β-Ga2O3 [C2/m], Be on Ga's site next to Fe on Ga's site, charge 0, at a 6-fold site of Ga and a 4-fold site of Ga, C1 symmetry, atom: the defect's Be, with 3 O as neighbours | DFT-r2SCAN | largest eigenvalue of the on-site force-constant matrix (all other atoms held fixed): 21.0 eV/Å² | on-site IFC (intermediate axis, other atoms fixed): 16.9 eV/Å² | smallest eigenvalue of the on-site force-constant matrix with all other atoms held fixed: 4.53 eV/Å²
GaN, Fe-Be pair (Fe$_{Ga}$–Be$_{i}$), charge +1, Cs symmetry, atom: the defect's Be, with 3 N, 1 Fe and 3 Ga as neighbours | DFT-r2SCAN | largest eigenvalue of the on-site force-constant matrix (all other atoms held fixed): 21.7 eV/Å² | on-site IFC (intermediate axis, other atoms fixed): 12.3 eV/Å² | smallest eigenvalue of the on-site force-constant matrix with all other atoms held fixed: 7.62 eV/Å²
AlAs, C at the As position (CAs), charge -1, Td symmetry, atom: the defect's C, with 4 Al as neighbours | DFT-r2SCAN | largest eigenvalue of the on-site force-constant matrix (all other atoms held fixed): 14.2 eV/Å² | on-site IFC (intermediate axis, other atoms fixed): 14.2 eV/Å² | smallest eigenvalue of the on-site force-constant matrix with all other atoms held fixed: 14.2 eV/Å²
sinoite (Si$_2$N$_2$O), B-N pair (BSi–NO), charge +2, C1 symmetry, atom: the defect's B, with 3 N as neighbours | DFT-r2SCAN (remark: the ground state's spin is unsure) | largest eigenvalue of the on-site force-constant matrix (all other atoms held fixed): 58.9 eV/Å² | on-site IFC (intermediate axis, other atoms fixed): 33.8 eV/Å² | smallest eigenvalue of the on-site force-constant matrix with all other atoms held fixed: 14.3 eV/Å²
cubic diamond (C), B-O pair (BC–OC), charge -2, C1 symmetry, atom: the defect's O, with 1 C and 1 B as neighbours | DFT-r2SCAN | largest eigenvalue of the on-site force-constant matrix (all other atoms held fixed): 52.9 eV/Å² | on-site IFC (intermediate axis, other atoms fixed): 26.1 eV/Å² | smallest eigenvalue of the on-site force-constant matrix with all other atoms held fixed: 10.3 eV/Å²
tetragonal GeO$_2$, As-H pair (As$_{Ge}$–H$_{i}$), charge 0, C1 symmetry, atom: the defect's H, with 1 O as neighbours | DFT-r2SCAN | largest eigenvalue of the on-site force-constant matrix (all other atoms held fixed): 40.7 eV/Å² | on-site IFC (intermediate axis, other atoms fixed): 6.17 eV/Å² | smallest eigenvalue of the on-site force-constant matrix with all other atoms held fixed: 1.84 eV/Å² | E$_{ZP}$(H) − E$_{ZP}$(D) in the harmonic approximation: 94 meV
Ge, Si-F pair (Si$_{Ge}$–F$_{i}$), at the measured lattice, charge -1, C3v symmetry, atom: the defect's Si, with 1 F and 4 Ge as neighbours | DFT-r2SCAN (remark: the cell may be too small; may depend on the cell's size and k-points) | largest eigenvalue of the on-site force-constant matrix (all other atoms held fixed): 14.3 eV/Å² | on-site IFC (intermediate axis, other atoms fixed): 14.3 eV/Å² | smallest eigenvalue of the on-site force-constant matrix with all other atoms held fixed: 11.3 eV/Å²
h-BN [P63/mmc], N on B's site next to a vacancy of B, at the measured lattice, charge +2, C2v symmetry, atom: the other of the defect's two N, with 1 N and 2 B as neighbours | DFT-r2SCAN (remark: the defect's name may not fit its relaxed structure) | largest eigenvalue of the on-site force-constant matrix (all other atoms held fixed): 55.0 eV/Å² | on-site IFC (intermediate axis, other atoms fixed): 48.3 eV/Å² | smallest eigenvalue of the on-site force-constant matrix with all other atoms held fixed: 9.06 eV/Å²
theta-Al$_2$O$_3$, N-vacancy pair (NO–VAl), charge 0, at a 3-fold site of O, Cs symmetry, atom: the defect's N, with 1 O as neighbours | DFT-r2SCAN | largest eigenvalue of the on-site force-constant matrix (all other atoms held fixed): 54.7 eV/Å² | on-site IFC (intermediate axis, other atoms fixed): 5.36 eV/Å² | smallest eigenvalue of the on-site force-constant matrix with all other atoms held fixed: 3.74 eV/Å²
HfSiO4 [I41/amd], P on Si's site next to a vacancy of Si, charge 0, C1 symmetry, atom: the defect's P, with 4 O as neighbours | DFT-r2SCAN | largest eigenvalue of the on-site force-constant matrix (all other atoms held fixed): 74.6 eV/Å² | on-site IFC (intermediate axis, other atoms fixed): 59.0 eV/Å² | smallest eigenvalue of the on-site force-constant matrix with all other atoms held fixed: 54.3 eV/Å²
ZnTe, Cl-H pair (Cl$_{Te}$–H$_{i}$), charge 0, C2v symmetry, atom: the defect's H, with 2 Zn as neighbours | DFT-r2SCAN | largest eigenvalue of the on-site force-constant matrix (all other atoms held fixed): 8.09 eV/Å² | on-site IFC (intermediate axis, other atoms fixed): 1.78 eV/Å² | smallest eigenvalue of the on-site force-constant matrix with all other atoms held fixed: 1.16 eV/Å² | E$_{ZP}$(H) − E$_{ZP}$(D) in the harmonic approximation: 49 meV
ordered Hf$_{0.5}$Zr$_{0.5}$O$_2$ [Pc, #7], C-Y pair (CO–YHf), polar orthorhombic phase, Hf and Zr in alternate (001) planes, charge +1, at a 3-fold site of O, C1 symmetry, atom: the defect's C, with 2 O and 2 Zr as neighbours | DFT-r2SCAN | largest eigenvalue of the on-site force-constant matrix (all other atoms held fixed): 33.4 eV/Å² | on-site IFC (intermediate axis, other atoms fixed): 14.5 eV/Å² | smallest eigenvalue of the on-site force-constant matrix with all other atoms held fixed: 12.5 eV/Å²